DFT results

Compound; Space group; Case; Method; Remark; Result
gas-phase negative ion formation via e⁻ + GaCl(PH3) → Ga(PH3)⁻ + Cl; -; -; B2GP-PLYP-D3(BJ)//ωB97X-D3(BJ); not checked against measurements; thermochemical threshold energy at 0 K 4.41 eV
thermal atomic layer deposition of Mo on Mo(110) using Mo(C6H6)(CO)3 and 1,3-cyclohexadiene; -; doses: 10 Pa for 2 s then 100 Pa for 10 s, with 5 s purges, chd: 1,3-cyclohexadiene; a mean-field microkinetic model on rev-vdW-DF2 (worse than guessing on published processes); "this model missed its lab check; the model has no sink for the precursor's carbon, so any that stays limits growth; no growth of Mo, with solid C favoured; that may be false, as this functional puts deposition too far uphill; not yet steady"; net Mo growth per cycle (200 °C) 0.0069 atoms/nm²
NC(O)O adsorbed on Cu(111); -; -; rev-vdW-DF2; -; "shortest bond from adsorbate N to surface Cu 1.91 Å; shortest bond from adsorbate O to surface Cu 1.96 Å; N-C bond length within the adsorbate 1.44 Å; longest C-O bond length within the adsorbate 1.31 Å"
Ru; P6_3/mmc; tin on the ruthenium sublattice at the γ_us configuration for (10-10) slip by 1/3[-12-10]; r²SCAN; -; "Bader charge of Sn (on the site nearest the fault plane) 0.60 e; distance from Sn to its nearest atom (on the site nearest the fault plane) 2.589 Å; Bader charge of Sn (far from the fault) 0.62 e; distance from Sn to its nearest atom (far from the fault) 2.713 Å; relaxation volume (far from the fault) 6.0 Å³"